Computed values

The reaction Ni* + 2 Hhfac(g) → Ni vacancy holding 2 H + Ni(hfac)2(g) at a top Ni atom (originally bonded to 5 O) on bare NiO(100) (1.38 nm² cell) was studied in ωB97M-V//r²SCAN+rVV10 (remark: r2SCAN+rVV10 missed its lab check on which materials etch; a structure isn't fully relaxed; another spin state is close in energy), where its ΔE_overall per atom removed equals 0.21 eV.
Mg incorporated on the Zn sublattice in wurtzite zinc oxide (neutral charge state, defect density 1×10²⁰ cm⁻³) was studied in HSE06 (partly with r²SCAN force constants) + T-matrix and Boltzmann transport (remark: the same calculation in r2SCAN missed its lab check; the longest shear waves are probably too slow), where its mode-averaged phonon-defect scattering rate at 0.5 THz with only the interatomic force constants (IFCs) perturbed equals 0.0010 ns⁻¹ and its mode-averaged phonon-defect scattering rate at 1 THz with only the interatomic force constants (IFCs) perturbed equals 0.010 ns⁻¹.
Within HSE06, Ca incorporated on the Al sublattice in zinc-blende aluminum arsenide (remark: not checked against measurements) is found to have an upper limit of the stable charge-state range of 1 e and a minimum stable charge q_min of -1 e.
the gas-phase reaction Ru(C6H6)(chd) + Si(O)(OSiH3)3 → Ru(cyclo[CH2CHCHCHCHCH])(C6H6) + Si(OH)(OSiH3)3 (second reactant: a molecular model of a non-bridging oxygen, which is an Si-O radical; surface modeled: silica; chd: 1,3-cyclohexadiene) was studied in PW6B95-D3(BJ)//ωB97X-D3(BJ) (remark: not checked against measurements), where its enthalpy change from reactants to products at 298 K equals -153.7 kJ/mol.
the gas-phase dissociative ionization e⁻ + Hacac → CH3CCHC(O)CH3 + OH⁺ + 2 e⁻ (parent molecule: acetylacetone (enol)) was studied in CCSD(T)//ωB97X-D3(BJ), where its thermochemical threshold at 0 K equals 18.01 eV.
Within r²SCAN + defect scattering theory, Cl on Al's site in Al3Hf in I4/mmm (the 2b Al site, D022 structure) (remark: not checked against measurements) is found to have an orientationally averaged specific residual resistivity (dilute limit) of 19.8 μΩ cm per at.%, a dρ_0,a/dc (c → 0) of 14.5 μΩ cm per at.% and an out-of-plane (c-axis) residual resistivity per at.%, dilute limit of 30.3 μΩ cm per at.%.
Within transition-state theory on r²SCAN+rVV10, a Pt monomer at a close-packed step on Mo(110) (remark: this method missed its lab check on barriers; the slab's magnetism may be an artefact) is found to have an adatom jump rate per path on the terrace at 25 °C of 30 s⁻¹, an adatom jump rate per path on the terrace at 100 °C of 3900 s⁻¹, an adatom jump rate per path on the terrace at 250 °C of 1e+06 s⁻¹ and an adatom jump rate per path on the terrace at 400 °C of 2.2e+07 s⁻¹.
Within PBEsol (partly with r²SCAN force constants) + T-matrix and Boltzmann transport, Ir incorporated on the Al sublattice in sapphire (aluminum oxide) (direction-averaged, at a neutral defect density of 1e20 cm^-3) (remark: the same calculation in r2SCAN missed its lab check) is found to have a lattice thermal conductivity κ_L at 300 K for a boundary mean free path of 20 nm of 10.2 W/(m K), a lattice thermal conductivity κ_L at 300 K for a boundary mean free path of 100 nm of 14.7 W/(m K) and a lattice thermal conductivity κ_L at 300 K for a boundary mean free path of 1000 nm of 20.1 W/(m K).
O-vacancy defect near the interface of an amorphous Al2O3 film on amorphous InGaZnO4 (at a depth of 1.6 Å in amorphous InGaZnO4 from interface 2, with 2 In and 2 Zn nearest neighbors) was studied in r2SCAN (remark: one site in one model; one charge is only metastable; the glass itself may hold the carrier; includes a wider rearrangement of the stack; not converged with the cell's size; a lower structure may be missing; the same calculation in HSE06 missed its lab check), where its (+2/+1) charge transition level above the VBM of amorphous InGaZnO4 equals 2.32 eV and its (+2/0) charge transition level above the VBM of amorphous InGaZnO4 equals 1.86 eV.
Within HSE06 on r²SCAN+rVV10 geometries, Gd-doped, O-deficient tetragonal HfO2 (P42/nmc) with Gd on 6.25% of cation sites and compensating vacancies on 1.56% of O sites (epitaxially strained to the (001) plane of the polar phase at +2% biaxial strain, in its own lowest-energy orientation, single Hf30Gd2O63 SQS) (remark: not checked against measurements; the tetragonal cell is distorted, and is tetragonal only on average; 4f levels left out) is found to have a theoretical VBM–CBM gap (counting any defect levels) of 6.04 eV.
The reaction Si-CH3 + HCl → Si-Cl + CH4 of one molecule with one Si-CH3 bond in porous OSG low-k dielectric (SiCOH) with Si:CH3 = 3:2 (represented by Si27C18O45H54) (site selected as typical, Si–C distance 1.83 Å, first shell of 3 O and 1 C for the attacked Si, 3 H and 1 Si for the leaving C, Si–C–neighbor angles 110°, 111°, 111°) was studied in PBE0-D3(BJ) on r²SCAN+rVV10 geometries (remark: barely checked against measurements; the glass is a bond-switching model; probably about 0.2 eV too low, to judge by coupled cluster on molecules), where its reaction barrier measured from the free molecule and the empty glass equals 1.69 eV and its barrier height from the molecule's lowest-energy configuration adjacent to the bond equals 2.09 eV.
the reaction CH3C(O)NCH* + O* → CH3C(O)NC* + OH* on Co(0001) was studied in harmonic transition-state theory on r²SCAN+rVV10//rev-vdW-DF2 (remark: the same calculation in rev-vdW-DF2 missed its lab check on barriers; a lower path, on which other bonds change too, may exist), where its base-10 logarithm of the per-site forward rate constant in s⁻¹ at 200 °C and unit coverages equals 0.6, its base-10 logarithm of the per-site forward rate constant in s⁻¹ at 300 °C and unit coverages equals 2.9, its base-10 logarithm of the per-site forward rate constant in s⁻¹ at 400 °C and unit coverages equals 4.5 and its log10 of the reverse rate constant in s⁻¹ at 300 °C, per site at unit coverages equals 1.8.
An O atom (of a hydroxyl; neighbours Ga at 1.92 Å (which has 4 O), Zn at 2.04 Å (4 O), In at 2.47 Å (6 O); H at 1.002 Å; 1.0 Å from the defect) at interstitial H (charge +1; as a hydroxyl; nearest metals Zn at 2.2 Å, Ga at 2.4 Å, In at 2.5 Å, In at 2.8 Å and In at 2.9 Å) in amorphous 5:1:3 indium-gallium-zinc oxide was studied in r2SCAN (remark: not checked against measurements; a learned potential made the glass; without the cell's charged background, about 0.2 eV higher per unit of positive charge; with the core hole its sign may differ), where its O 1s XPS binding energy shift (initial-state approximation) referenced to the mean of all O sites in the defect-free film equals 0.71 eV and its initial-state O 1s core-level shift (CLS) from the same atom's binding energy in the pristine structure equals 1.35 eV.
An O atom (bonded to 3 In at 2.06 to 2.11 Å) in amorphous 2:1:1 indium-gallium-zinc oxide (defect-free, melt-quenched sample 7) was studied in LAK on r²SCAN geometries (remark: such values missed their lab check; a learned potential made the glass), where its C_Q(¹⁷O) equals 5.19 MHz.
Within ωB97M-V//ωB97X-D3(BJ), the gas-phase dissociation Li(OH) → Li + OH (remark: not checked against measurements) is found to have a dissociation energy at 0 K of 4.38 eV.
Within harmonic transition-state theory on RPBE//rev-vdW-DF2, the reaction Mo((CH3)3CN)2(N(CH3)2)N* → Mo((CH3)3CN)2(N(CH3)2)* + N* on Mo/N-terminated β-Mo2N(001) (remark: the program warned about an electronic state) is found to have a base-10 logarithm of the forward reaction rate constant in s⁻¹ at 200 °C of 4.1, a base-10 logarithm of the forward reaction rate constant in s⁻¹ at 300 °C of 5.6, a base-10 logarithm of the forward reaction rate constant in s⁻¹ at 400 °C of 6.8 and a log10 of the reverse rate constant in s⁻¹ at 300 °C, per site at unit coverages of 3.7.
The reaction Al-O + H2O → Al-OH + H-O of one molecule with one Al-O bond in Al3O3N (amorphous) (at one 1.79 Å bond picked as typical, with the attacked Al bonded to 2 O and 2 N, and the leaving O to 3 Al at angles of 89° and 131° to the bond, with the molecule beside it, before it reacts) was studied in r²SCAN+rVV10 (remark: a learned potential made the glass; other bonds change too), where its net Bader charge of the aluminum atom under attack equals 2.46 e, its Bader charge of the leaving oxygen equals -1.63 e, its atoms-in-molecules (AIM) net charge of the molecule's oxygen equals -1.43 e and its Bader charge on the transferred H atom equals 0.62 e.
a Si dangling bond (backed by two N and one O) with added F near the interface of Si4O5N2 on Si(001) (at a depth of 1.9 Å in amorphous Si4O5N2 from interface 1) was studied in r2SCAN (remark: one site in one model; the site was built around H, so may be tight; a lower structure may be missing; not checked against measurements), where its energy of the passivation reaction with respect to free F2 molecules, for a Fermi level at the center of the Si bandgap (negative values exothermic) equals -5.67 eV and its energy of the passivation reaction consuming HF and liberating 1/2 H2, for a Fermi level in the middle of the Si gap (negative values exothermic) equals -2.85 eV.
CsCl-type ruthenium aluminide (monocrystalline with (001) top facet, current flow in the plane of that facet and normal to [100], zero surface specularity) was studied in r²SCAN + a Boltzmann size-effect model (remark: not checked against measurements; its bulk resistivity comes from a calculation that missed its lab check), where its electrical resistivity as a 5 nm thin film at 295 K equals 10.3 μΩ·cm, its electrical resistivity as a 10 nm thin film at 295 K equals 8.54 μΩ·cm and its electrical resistivity as a 20 nm thin film at 295 K equals 7.58 μΩ·cm.
The Au vacancy at the intrinsic stacking fault on (111) in gold in No. 225 was studied in RPBE on rescaled r²SCAN geometries (VASP) (remark: not checked against measurements), where its segregation energy at the site closest to the fault plane (negative = bound) equals 0.044 eV and its segregation energy at the lowest-energy site near the fault (negative = bound) equals 0.003 eV.
the elementary step COH* → CO* + H* on the Si-terminated (011) surface of IrSi (axes b < a < c) was studied in r²SCAN+rVV10//rev-vdW-DF2 (remark: the same calculation in rev-vdW-DF2 missed its lab check), where its reaction barrier measured from the adsorbed reactant equals 0.50 eV.
the H-transfer step from adsorbed CHCCHCCCH to the Ru(10-11) surface, CHCCHCCCH* → CHCCCHCC* + H* was studied in rev-vdW-DF2, where its stretched C-H bond length in the TS geometry (bond breaking) equals 1.54 Å, its magnitude of the TS imaginary frequency with the slab atoms held fixed equals 815 1/cm, its Q_ads^TS (Bader, net) equals -1.31 e and its zero-point energy correction to the forward activation energy equals -0.14 eV.
A Ga atom (bonded to 4 O; 3.84 Å from the defect) at an O vacancy holding two H (charge +2; as one H on metal and a hydroxyl; the missing O was bonded to 2 In and 2 Ga; nearest metals Ga at 1.8 Å, Ga at 2.2 Å, In at 2.4 Å, In at 2.5 Å and Zn at 3.5 Å) in amorphous 4:2:3 indium-gallium-zinc oxide was studied in r2SCAN (remark: not checked against measurements; a learned potential made the glass; without the cell's charged background, about 0.2 eV higher per unit of positive charge; with the core hole its sign may differ), where its Ga 1s XPS binding energy shift (initial-state approximation) referenced to the mean of all Ga sites in the defect-free film equals -0.11 eV and its initial-state Ga 1s core-level shift (CLS) from the same atom's binding energy in the pristine structure equals 0.10 eV.
Yb-doped m-Hf0.5Zr0.5O2 (P21/c), 6.25 cat% Yb, with 1.56% compensating O vacancies (unstressed, disorder represented by a single Hf15Zr15Yb2O63 quasirandom cell) was studied in PBEsol (remark: not checked against measurements), where its relative energy with respect to the ferroelectric Pca2_1 phase equals -47.8 meV per formula unit.